Computed values

1. SnSiC2 (P3m1, No. 156), -3% axial strain along [0001] at fixed cross-section: RPBE computed band gap 0.81 eV